Computed values

Formula; System; Theory; Remark; Mixing enthalpy ΔH_mix with respect to Pt₄SeS₇ and Zr₄SeS₇ in the same 2D structure [meV/atom]
Zr₃PtSeS₇; atomically thin sheet; PBE; doubtful: the cell and its end members may not have kept one structure; 71.48
Zr2Pt2SeS7; sheet; r²SCAN; doubtful: the cell and its end members may not have kept one structure; 80.70